At the DFT-r2SCAN level, NaFeCr4S8 in F-43m shows a G of 26 GPa and a Young's modulus of elasticity of 70 GPa.
According to DFT-r2SCAN, Ta4CoC2 in Cmcm has a G of 137 GPa and a Young's modulus of elasticity of 352 GPa.